DFT results

Crystal; Space group; Theory; Adsorption energy of H by PBE [eV]
(112̄1)-oriented InPtLa surface; P6̄2m, #189; DFT-PBE; -0.36